1. MgPd7Te2 [I4/mmm], neutral tellurium vacancy, 30-site supercell: TM DOS within ~0.4 eV of E_F 0.512 states/eV per atom
2. C4CrMo5N6Ta4 [P3m1], distant pair: optB88-vdW DOS within ~0.4 eV of E_F 0.276 states/eV per atom